DFT results

According to HSEsol, cobalt disulphide (#205) has a largest single-site spin moment (m_max) of 1.103 μ_B. In experiments on it, the ordered moment is 0.882 μB (pyrite type, single crystal, for Co, 20 K, unpolarised neutron diffraction). At the PET-OMAD-S (machine-learned potential) level, a neutral C vacancy defect in CGeSi8 (#8) (60-atom supercell, elemental reference states) shows an E_form of 0.59 eV.